{"compound": "Pd3In2", "space_group": "P-3m1", "method": "WC", "average DOS within approximately ±0.2 eV of the Fermi level [states/eV per atom]": 0.481}
{"compound": "hexagonal nickel nitride", "method": "DFT (r2SCAN)", "average DOS within approximately ±0.2 eV of the Fermi level [states/eV per atom]": 0.569}
{"compound": "Ti5Si", "space_group": "Cmmm", "method": "GAM", "average DOS within approximately ±0.2 eV of the Fermi level [states/eV per atom]": 1.446}
{"compound": "Ta5Mo3", "space_group": "Pmm2", "method": "optB86b-vdW", "average DOS within approximately ±0.2 eV of the Fermi level [states/eV per atom]": 0.823}
{"compound": "ZrAgZn2", "space_group": "F-43m", "method": "HISS", "average DOS within approximately ±0.2 eV of the Fermi level [states/eV per atom]": 0.294, "average v_F [10⁵ m/s]": 8.115, "Hill-averaged shear modulus G_H [GPa]": 34.54, "Hill-averaged Young's modulus [GPa]": 93.94, "elastic modulus C11 [GPa]": 134.6, "elastic modulus C12 [GPa]": 100.1}
{"compound": "TiAuZnGa", "space_group": "Pmmm", "method": "optB86b-vdW", "average DOS within approximately ±0.2 eV of the Fermi level [states/eV per atom]": 0.593, "average v_F [10⁵ m/s]": 4.229}
{"compound": "Ba2LiAuAs2", "space_group": "P-6m2", "system": "-2% biaxial strain in the (10-10) plane", "method": "DFT-LDA", "average DOS within approximately ±0.2 eV of the Fermi level [states/eV per atom]": 0.021}
{"compound": "WPt5", "space_group": "P-62m", "system": "+2% uniaxial strain along [1-100]", "method": "DFT-LDA", "average DOS within approximately ±0.2 eV of the Fermi level [states/eV per atom]": 1.095}
{"compound": "TaRhAu2", "space_group": "P4/mmm", "system": "on the lattice of TaRhNi2", "method": "DFT (r2SCAN)", "average DOS within approximately ±0.2 eV of the Fermi level [states/eV per atom]": 1.061, "average v_F [10⁵ m/s]": 2.753, "Drude plasma energy ħω_p averaged over directions [eV]": 5.035, "basal-plane Drude plasma energy ħω_p [eV]": 5.058, "Drude plasma frequency for light polarized along c [eV]": 4.990, "directionally averaged resistivity–mean free path product [10⁻¹⁶ Ω m²]": 7.592}
{"compound": "Mg3Pt3Ge", "space_group": "R-3m", "method": "LDA (VWN)", "average DOS within approximately ±0.2 eV of the Fermi level [states/eV per atom]": 0.411}
{"compound": "Fe2Al3", "space_group": "P-3m1", "method": "MS-PBEl", "remark": "not the ground state", "average DOS within approximately ±0.2 eV of the Fermi level [states/eV per atom]": 0.546, "spin polarisation in the vicinity of the Fermi level [%]": -53.41, "largest atomic spin magnetic moment [μB]": 2.086}
{"compound": "Pt4Zn", "space_group": "I4/m", "method": "DFT (PBEsol)", "average DOS within approximately ±0.2 eV of the Fermi level [states/eV per atom]": 1.075, "Hill-averaged shear modulus G_H [GPa]": 63.56, "Hill-averaged Young's modulus [GPa]": 175.8, "elastic modulus C11 [GPa]": 315.6, "elastic modulus C12 [GPa]": 214.8, "elastic modulus C13 [GPa]": 220.3}
{"compound": "Ti2Pt2NiCuAl2", "space_group": "P-4m2", "system": "-1% uniaxial strain along [001]", "method": "HSEsol", "average DOS within approximately ±0.2 eV of the Fermi level [states/eV per atom]": 0.380, "energy difference ΔE with respect to the unstrained lattice [meV per atom]": 0.346, "uniaxial stress (tension positive) [GPa]": -0.411}
{"compound": "Pd5SiP", "space_group": "P4/mmm", "system": "on the lattice of Ni5SiP", "method": "HSE12", "average DOS within approximately ±0.2 eV of the Fermi level [states/eV per atom]": 0.229}
{"compound": "Ta2Au2In", "space_group": "I4/mmm", "method": "LDA (VWN)", "average DOS within approximately ±0.2 eV of the Fermi level [states/eV per atom]": 0.866}
{"compound": "BaPdHgIn", "space_group": "R3m", "method": "AM05", "average DOS within approximately ±0.2 eV of the Fermi level [states/eV per atom]": 0.592, "average v_F [10⁵ m/s]": 4.730}